{"compound": "amorphous InGaZnO4 with a low mass density of 4.75 g cm⁻³", "system": "O atom (neighbours Zn at 2.05 Å (which has 4 O), Zn at 2.05 Å (4 O), In at 2.10 Å (5 O), In at 2.21 Å (5 O)), defect-free, quenched sample 4, 1 eV broadening, energy scale calibrated to ZnO's measured peak", "method": "LAK with a full core hole on r2SCAN geometries", "remark": "not checked against measurements; a learned potential made the glass", "absolute height of the 1st of 4 peaks in the oxygen K-edge absorption spectrum [Mb]": 0.90, "O K-edge XANES peak height (absolute cross section, 2nd of 4 peaks) [Mb]": 0.95, "absolute height of the 3rd of 4 oxygen K-edge absorption peaks [Mb]": 0.77, "O K-edge XAS intensity at the top of peak 4 of 4 (as a cross section) [Mb]": 0.41}
{"compound": "amorphous mixed oxide of indium, gallium and zinc in the atomic proportions 1:1:4", "system": "O atom (of a hydroxyl; neighbours Zn at 2.01 Å (which has 4 O), Zn at 2.09 Å (5 O), In at 2.21 Å (6 O); H at 0.974 Å; 0.97 Å from the defect) at interstitial H (charge +1; as a hydroxyl; nearest metals Zn at 2.3 Å, Zn at 2.5 Å, Zn at 2.5 Å, In at 2.6 Å and Ga at 2.7 Å), 1 eV broadening, energy scale calibrated to ZnO's measured peak", "method": "LAK with a full core hole on r2SCAN geometries", "remark": "not checked against measurements; a learned potential made the glass", "absolute height of the 1st of 2 peaks in the oxygen K-edge absorption spectrum [Mb]": 1.35, "O K-edge XANES peak height (absolute cross section, 2nd of 2 peaks) [Mb]": 0.55}
{"compound": "amorphous mixed oxide of indium, gallium and zinc in the atomic proportions 2:1:1", "system": "O atom (neighbours Ga at 1.82 Å (which has 4 O), In at 2.19 Å (6 O), In at 2.34 Å (6 O), In at 2.35 Å (5 O)), defect-free, quenched sample 4, 1 eV broadening, energy scale calibrated to ZnO's measured peak", "method": "r2SCAN with half a core hole", "remark": "not checked against measurements; a learned potential made the glass", "absolute height of the 1st of 2 peaks in the oxygen K-edge absorption spectrum [Mb]": 1.15, "O K-edge XANES peak height (absolute cross section, 2nd of 2 peaks) [Mb]": 0.85}